| Formula | Symmetry | Theory | DOS near EF (about ±0.4 eV) [states/eV per atom] | Spin polarization near the Fermi level [%] | Largest local magnetic moment (spin contribution) [Bohr magnetons] |
|---|---|---|---|---|---|
| rhombohedral YCo2Zn | R3m, no. 160 | r²SCAN | 0.492 | 3.56 | 1.766 |